When titanium(III) nitride (TiN) in Fm3̄m (compressive loading in the [111] direction, uniaxial stress state) is calculated with r2SCAN, the true compressive stress at 12% compression is 54.6 GPa, the true compressive stress at 14% compression is 62.2 GPa, the true compressive stress at 16% compression is 68.3 GPa, the true compressive stress at 18% compression is 72.2 GPa, the true compressive stress at 19.3% compression is 72.8 GPa and the true compressive stress at 20% compression is 72.5 GPa.
We ran rev-vdW-DF2 on the reaction cyclo[CCHCHCHCH]* → CHCHCHCHC* on Ru/Si-terminated CsCl-type RuSi(110) and found that its breaking C–C bond length in the transition state is 2.08 Å, its magnitude of the imaginary frequency at the transition state in the rigid-slab approximation is 387 1/cm, its Q_ads^TS (Bader, net) is -1.12 e and its ZPE(TS) − ZPE(reactant state) is -0.07 eV.
When interstitial B in α-quartz silicon(IV) oxide in P3₂21 (in the lowest-energy configuration along its migration path) is calculated with PBEsol (remark: a rival form or path lies close; not checked against measurements), the defect relaxation volume in charge state +3 at EF = E_VBM is -10.5 Å3 and the relaxation volume at charge +3, Fermi level at the bottom of the conduction band is 27.0 Å3.
When the gas-phase reaction Zr(allyl)(NMe2)3 → Zr(NMe2)3 + allyl is calculated with r²SCAN-D4//PBE0-D3(BJ) (remark: not checked against measurements), the enthalpy of bond dissociation at 298 K is 246.0 kJ/mol.
When the gas-phase dissociation InMe2(SiMe3) → InMe2 + SiMe3 is calculated with B2GP-PLYP-D3(BJ)//ωB97X-D3(BJ) (remark: not checked against measurements), the BDE at 0 K is 2.66 eV.
When gaseous PbI2⁻ (doublet, anion of: lead diiodide) is calculated with ωB97X-D3(BJ), the central atom–ligand distance d(Pb–I) is 2.875 Å and the I-Pb-I bond angle is 100 deg.
When an O atom (bonded to 3 Ga; 2.51 Å from the defect) at an O vacancy (charge +2; the missing O was bonded to 4 Ga; nearest metals Ga at 2.1 Å, Ga at 2.2 Å, Ga at 2.3 Å, Ga at 2.4 Å and Ga at 3.3 Å) in amorphous Ga₂O₃ is calculated with HSE06 on r²SCAN geometries (remark: such values missed their lab check; a learned potential made the glass), the ¹⁷O C_Q is 5.98 MHz.
When an O atom (bonded to 1 In, 1 Ga and 1 Zn; 3.13 Å from the defect) at interstitial H (charge -1; as H on metal; nearest metals Zn at 1.8 Å, In at 1.9 Å, Zn at 2.4 Å, In at 3.3 Å and Zn at 3.4 Å) in amorphous In-Ga-Zn oxide (In:Ga:Zn = 2:1:2) is calculated with HSE06 on r²SCAN geometries (remark: such values missed their lab check; a learned potential made the glass; usually not the lowest form at this charge), the ¹⁷O C_Q is 4.49 MHz.
We ran HSE06 on W on Zr's site in monoclinic ZrO2 in P21/c (net spin 1 μB at charge +1 and 2 μB at charge 0) (remark: such energies were too low in their lab check) and found that its classical (Franck-Condon) emission energy for radiative electron capture at charge +1 is 0.78 eV and its vertical photoionization energy for electron emission from charge state 0 is 2.71 eV.
We ran ωB97M-V//ωB97X-D3(BJ) on the gas-phase dissociation Mo(EtCp)2H2⁺ → Mo(EtCp)H2⁺ (rearranged) + EtCp (remark: not checked against measurements) and found that its dissociation energy D_0 is 5.34 eV.
We ran optB88-vdW//r²SCAN+rVV10 on the reaction O-H* + SiMe3(NEt2) → O-SiMe3* + HNEt2 (SiMe3(NEt2) = (diethylamino)trimethylsilane) on amorphous HfO2 with 6.7 OH per nm² (1.19 nm² cell) (remark: r2SCAN+rVV10 missed its lab check on barriers; one patch of a glass that a learned potential made; the saddle covers only part of the step) and found that its barrier height measured from the adsorbed state is 0.78 eV and its transition-state energy referenced to the reactants at infinite separation is -0.42 eV.
When an O atom (bonded to 2 Ga and 1 Zn; 3.03 Å from the defect) at an O vacancy holding two H (charge +2; as one H on metal and a hydroxyl; the missing O was bonded to 3 Ga; nearest metals Ga at 1.6 Å, Ga at 2.0 Å, Ga at 2.3 Å, Zn at 3.1 Å and Ga at 3.2 Å) in amorphous Ga-Zn oxide (Ga:Zn = 2:1) is calculated with LAK on r²SCAN geometries (remark: such values missed their lab check; a learned potential made the glass; the sign means little, as η is near 1), the ¹⁷O C_Q is -4.33 MHz.
We ran harmonic transition-state theory on r²SCAN+rVV10//rev-vdW-DF2 on CCCC(ads) → 2 C2(ads) on Ru(101̄5) (remark: the same calculation in rev-vdW-DF2 missed its lab check on barriers) and found that its log10 of the forward rate constant in s⁻¹ at 200 °C is 8.4, its log10 of the forward rate constant in s⁻¹ at 300 °C is 9.3, its log10 of the forward rate constant in s⁻¹ at 400 °C is 9.9 and its log10 of the site-normalized backward rate constant in s⁻¹ at unit coverages, 300 °C is -3.0.
We ran transition-state theory on r²SCAN on r²SCAN+rVV10 geometries on one H2O molecule in Si₄₆N₃₂C₂₆H₂₈ model of a-SiCN:H at 21 at% H (remark: not checked against measurements; the glass is a bond-switching model; may hold only below about 10^1 Pa; for the intact gas, which may also react with the glass; may be too low, as a cell with no path isn't counted; uncertain by an order of magnitude or more; a real film may be far more permeable; in some cells a lower path may be missing) and found that its log10 permeability in mol/(m s Pa) at 25 °C (dilute-gas limit, median of 4 cells) is -36.3.
We ran RPBE on r²SCAN geometries on the γ-line for a rigid shift of 1/2[11̄0] on the (110) plane of tantalum(IV) carbide (TaC) in Fm3̄m (3% compressive strain normal to the plane, including the work done against the constant normal stress) (remark: not checked against measurements) and found that its unstable stacking fault energy γ_usf with relaxation only normal to the slip plane is 2366 mJ/m².
When the aqueous cleavage of the Ge-H bond of GeH(GeH3)2-H (a cluster model of germanium) by HF with acetic acid (1 M pre-complexed etchant, +3 explicit H2O, direct reaction, no adduct formed) is calculated with r²SCAN-D4/SMD//B3LYP-D4 (remark: this method missed its lab check; ωB97M-V's barriers for Ge and SiGe are far above those from measured etch rates), the ΔG‡ at 25 °C (maximum rise in G from the reactants or any prior minimum) is 118.6 kJ/mol and the log10 of the reaction rate per bond in 1/s from the Eyring equation at 25 °C with the preassociated etchant complex at 1 M is -8.0.